## c-indium sesquioxide, vacancy–molybdenum defect pair (VIn–MoIn), charge +1, spin 1/2, on the In site with 6 O at a mean 2.18 Å and the In site with 6 O at a mean 2.19 Å, about C1 symmetry, nucleus: In with 6 O at 2.13 to 2.22 Å, 4.16 Å from the atom with the most spin
r2SCAN on HSE06 geometries results
remark: this charge is never the stable one; the isotropic part lacks core polarization
indium-115 isotropic HFC constant: -24.8 MHz
¹¹⁵In anisotropic HF coupling A_aniso (A∥ = A_iso + 2A_aniso): 0.94 MHz

## beta-gallia in C2/m, indium–iron defect pair (InGa–FeGa), charge 0, spin 5/2, on the Ga site with 6 O at a mean 2.00 Å and the Ga site with 6 O at a mean 2.00 Å, about C1 symmetry, nucleus: In with 6 O at 2.08 to 2.19 Å, part of the defect, 3.1 Å from the atom with the most spin
r2SCAN on HSE06 geometries results
remark: the isotropic part lacks core polarization
indium-115 isotropic HFC constant: 8.21 MHz
¹¹⁵In anisotropic HF coupling A_aniso (A∥ = A_iso + 2A_aniso): 0.62 MHz

## indium gallium zinc oxide (InGaZnO₄) in P2/m, vacancy–tungsten defect pair (VZn–WIn), Ga and Zn ordered in rows, charge 0, spin 1/2, on the In site with 6 O at a mean 2.19 Å, about C1 symmetry, nucleus: In with 6 O at 2.15 to 2.22 Å, 3.32 Å from the atom with the most spin
PBEsol on HSE06 geometries results
remark: sensitive to the k-mesh; rough, as it's sensitive to the k-mesh; the isotropic part lacks core polarization
indium-115 isotropic HFC constant: 303 MHz
¹¹⁵In anisotropic HF coupling A_aniso (A∥ = A_iso + 2A_aniso): 2.48 MHz

## ZB indium(III) phosphide, cadmium–cadmium defect pair (CdIn–CdIn), charge -1, spin 1/2, about C2v symmetry, nucleus: In with 4 P at 2.52 to 2.57 Å, 2.52 Å from the atom with the most spin, mean of 2 alike
HSE06 hybrid DFT results
remark: probably depends on the cell's size; the isotropic part lacks core polarization
indium-115 isotropic HFC constant: -79.0 MHz
¹¹⁵In anisotropic HF coupling A_aniso (A∥ = A_iso + 2A_aniso): -1.65 MHz